Simulation summary

| compound | space group | functional | mean Bader basin volume V_Bader of Y [Å³] | mean Bader basin volume V_Bader of Fe [Å³] | mean Bader basin volume V_Bader of Ni [Å³] | mean Bader basin volume V_Bader of C [Å³] |
|---|---|---|---|---|---|---|
| Y₂FeNiC | P4/mmm, no. 123 | r2SCAN | 15.5 | 17.1 | 26.3 | 13.7 |